Simulation summary

## the gas-phase dissociative ionization e⁻ + HfEtCl2 → HfCl2 + C2H5⁺ + 2 e⁻
PBE0-D3(BJ)//ωB97X-D3(BJ) results
remark: not checked against measurements
reaction threshold energy from thermochemistry at 0 K: 11.10 eV

## the gas-phase dissociative ionization e⁻ + BCl3(SMe2) → BCl2(SMe2) + Cl⁺ + 2 e⁻
PBE0-D3(BJ)//ωB97X-D3(BJ) results
remark: not checked against measurements
reaction threshold energy from thermochemistry at 0 K: 17.59 eV

## the gas-phase ion-pair formation e⁻ + SnMeF → SnF⁺ + CH3⁻ + e⁻
r2SCAN-D4//ωB97X-D3(BJ) results
remark: not checked against measurements
reaction threshold energy from thermochemistry at 0 K: 9.70 eV

## gas-phase electron-impact dissociative ionization e + SiBrI2 → SiBrI⁺ + I + 2e
CCSD(T)//ωB97X-D3(BJ) results
remark: not checked against measurements
reaction threshold energy from thermochemistry at 0 K: 10.35 eV